First-principles data

gas-phase dissociative ionization e⁻ + ZrCl3(NHMe) → ZrCl2(NHMe) + Cl⁺ + 2 e⁻
functional: CCSD(T)//ωB97X-D3(BJ)
remark: not checked against measurements
thermochemical threshold at 0 K: 17.89 eV

dissociative electron capture by gaseous WO2I to give WOI + O⁻
functional: r2SCAN-D4//ωB97X-D3(BJ)
remark: not checked against measurements
thermochemical threshold at 0 K: 5.83 eV

reaction ClNO2(g) + e⁻ → NO2⁺(g) + Cl(g) + 2e⁻
functional: ωB97M-V//ωB97X-D3(BJ)
remark: not checked against measurements
thermochemical threshold at 0 K: 11.11 eV

gas-phase ion-pair formation e⁻ + Hthd → thd⁺ (rearranged) + H⁻ + e⁻, parent molecule: 2,2,6,6-tetramethyl-3,5-heptanedione (enol), thd: the neutral radical of the 2,2,6,6-tetramethyl-3,5-heptanedionato ligand
functional: B2GP-PLYP-D3(BJ)//ωB97X-D3(BJ)
remark: not checked against measurements
thermochemical threshold at 0 K: 9.61 eV

dissociative electron attachment to gas-phase TeF5 yielding TeF4⁻ + F
functional: PBE0-D3(BJ)//ωB97X-D3(BJ)
remark: not checked against measurements
thermochemical threshold at 0 K: -0.44 eV

dissociative electron attachment to gas-phase NbBr3 yielding NbBr2⁻ + Br
functional: CCSD(T)//ωB97X-D3(BJ)
remark: not checked against measurements; a ground state's spin is unsure
thermochemical threshold at 0 K: 2.00 eV

the gas-phase dissociative ionization e⁻ + SnH2(vinyl) → SnH(vinyl)⁺ (rearranged) + H + 2 e⁻
functional: CCSD(T)//ωB97X-D3(BJ)
remark: not checked against measurements
thermochemical threshold at 0 K: 8.59 eV

gas-phase dissociative ionization e⁻ + HfF4(SMe2) → HfF4⁺ + Me2S + 2 e⁻
functional: r2SCAN-D4//ωB97X-D3(BJ)
remark: not checked against measurements
thermochemical threshold at 0 K: 14.50 eV

the gas-phase dissociative electron attachment e⁻ + IrH(CO)4 → Ir(CO)4⁻ + H
functional: r2SCAN-D4//ωB97X-D3(BJ)
remark: not checked against measurements
thermochemical threshold at 0 K: -0.02 eV

gas-phase dissociative ionization e⁻ + ZrMe3 → ZrMe2⁺ + CH3 + 2 e⁻
functional: CCSD(T)//ωB97X-D3(BJ)
remark: not checked against measurements
thermochemical threshold at 0 K: 9.39 eV

the gas-phase dissociative ionization e⁻ + Ag(dmae) → Ag + dmae⁺ (rearranged) + 2 e⁻, dmae: 2-dimethylaminoethoxo
functional: r2SCAN-D4//ωB97X-D3(BJ)
remark: not checked against measurements
thermochemical threshold at 0 K: 7.13 eV

the gas-phase ion-pair formation e⁻ + TeO(OH)2 → TeO(OH)⁺ + OH⁻ + e⁻
functional: CCSD(T)//ωB97X-D3(BJ)
remark: not checked against measurements
thermochemical threshold at 0 K: 10.09 eV

dipolar dissociation (DD) channel e⁻ + NbF5(CO) → F⁻ + [NbF4(CO)]⁺ + e⁻ (gas phase)
functional: B2GP-PLYP-D3(BJ)//ωB97X-D3(BJ)
remark: not checked against measurements
thermochemical threshold at 0 K: 9.69 eV

the gas-phase dissociative ionization e⁻ + Mo(MeCp) → Mo + MeCp⁺ + 2 e⁻
functional: B2GP-PLYP-D3(BJ)//ωB97X-D3(BJ)
remark: not checked against measurements; a ground state's spin is unsure
thermochemical threshold at 0 K: 10.25 eV

the gas-phase dissociative ionization e⁻ + RuOF2 → RuF2 + O⁺ + 2 e⁻
functional: CCSD(T)//ωB97X-D3(BJ)
remark: not checked against measurements; a large triples correction
thermochemical threshold at 0 K: 17.77 eV

gas-phase dissociative electron attachment e⁻ + C5Me5 → C10H14⁻ (SMILES C=C1C(C)=C(C)C(C)=C1C) + H, parent molecule: pentamethylcyclopentadienyl radical
functional: PBE0-D3(BJ)//ωB97X-D3(BJ)
remark: not checked against measurements
thermochemical threshold at 0 K: 1.98 eV

gas-phase dissociative ionization e⁻ + GeMe(OH)3 → GeMe(OH)2⁺ + OH + 2 e⁻
functional: PBE0-D3(BJ)//ωB97X-D3(BJ)
remark: not checked against measurements
thermochemical threshold at 0 K: 11.34 eV

gas-phase dissociative ionization e⁻ + SiMe3(SH) → SiMe3 + SH⁺ + 2 e⁻
functional: r2SCAN-D4//ωB97X-D3(BJ)
remark: not checked against measurements
thermochemical threshold at 0 K: 14.24 eV

SiH3⁺ + P(SiH3) + 2e⁻ fragmentation channel of gas-phase P(SiH3)2 under electron impact
functional: B2GP-PLYP-D3(BJ)//ωB97X-D3(BJ)
remark: not checked against measurements
thermochemical threshold at 0 K: 10.90 eV

reaction SbHCl(g) + e⁻ → SbH⁺(g) + Cl(g) + 2e⁻
functional: ωB97M-V//ωB97X-D3(BJ)
remark: not checked against measurements
thermochemical threshold at 0 K: 11.74 eV

gas-phase dissociative ionization e⁻ + SiMe2(NEtMe) → SiMe2⁺ + NEtMe + 2 e⁻
functional: ωB97M-V//ωB97X-D3(BJ)
remark: not checked against measurements
thermochemical threshold at 0 K: 10.48 eV

gas-phase electron-impact dissociative ionization GaHF2 + e⁻ → F⁺ + GaHF + 2e⁻
functional: PBE0-D3(BJ)//ωB97X-D3(BJ)
remark: not checked against measurements
thermochemical threshold at 0 K: 22.70 eV

dissociative electron capture by gaseous MoO2HCl to give MoO2H + Cl⁻
functional: ωB97M-V//ωB97X-D3(BJ)
remark: not checked against measurements
thermochemical threshold at 0 K: 0.83 eV

gas-phase dissociative electron attachment e⁻ + PH2(NHMe) → PH(NHMe) + H⁻
functional: CCSD(T)//ωB97X-D3(BJ)
remark: not checked against measurements
thermochemical threshold at 0 K: 2.48 eV

gas-phase electron-impact dissociative ionization PBr3 + e⁻ → Br⁺ + PBr2 + 2e⁻
functional: B2GP-PLYP-D3(BJ)//ωB97X-D3(BJ)
remark: not checked against measurements
thermochemical threshold at 0 K: 14.19 eV

the gas-phase dissociative electron attachment e⁻ + SeCl(NEtMe) → SeCl + NEtMe⁻
functional: PBE0-D3(BJ)//ωB97X-D3(BJ)
remark: not checked against measurements
thermochemical threshold at 0 K: 1.77 eV

dipolar dissociation (DD) channel e⁻ + IrF2Cl → Cl⁻ + [IrF2]⁺ + e⁻ (gas phase)
functional: ωB97M-V//ωB97X-D3(BJ)
remark: not checked against measurements
thermochemical threshold at 0 K: 9.51 eV

the gas-phase dissociative ionization e⁻ + GeH2(OMe) → GeH2 + OCH3⁺ (rearranged) + 2 e⁻
functional: ωB97M-V//ωB97X-D3(BJ)
remark: not checked against measurements
thermochemical threshold at 0 K: 9.69 eV

gas-phase ion-pair production with cation rearrangement (e⁻ + CH2(SiCl3)2 → SiCl3CHSiCl3⁺ + H⁻ + e⁻), parent molecule: bis(trichlorosilyl)methane
functional: ωB97M-V//ωB97X-D3(BJ)
remark: not checked against measurements
thermochemical threshold at 0 K: 12.19 eV

dipolar dissociation (DD) channel e⁻ + GeH2 → H⁻ + [GeH]⁺ + e⁻ (gas phase)
functional: ωB97M-V//ωB97X-D3(BJ)
remark: not checked against measurements
thermochemical threshold at 0 K: 9.82 eV

gas-phase ion-pair formation e⁻ + AlH(iPr) → AlH⁻ + iPr⁺ + e⁻
functional: PBE0-D3(BJ)//ωB97X-D3(BJ)
remark: not checked against measurements
thermochemical threshold at 0 K: 8.63 eV

the gas-phase ion-pair formation e⁻ + SeBr3 → SeBr2⁺ + Br⁻ + e⁻
functional: CCSD(T)//ωB97X-D3(BJ)
remark: not checked against measurements
thermochemical threshold at 0 K: 6.30 eV